Computed values

clean a-Al₂O₃ slab, surface O atom (bonded to 2 Al, and to Zr of the adsorbate; 0.2 Å above the adsorbate-free surface's top heavy atom; one of 2 alike) beside reacted ZrCl4 (split into Cl3Zr (on Al and O) and Cl (on Al)), coverage 0.90 × 10¹⁴ cm⁻²
functional: r²SCAN+rVV10
remark: one small patch, and a learned potential made the glass; other products may be lower
shortest O-Al bond distance: 1.76 angstrom
maximum O–Al bond length: 1.89 angstrom
surface–adsorbate O–Zr bond length: 2.14 angstrom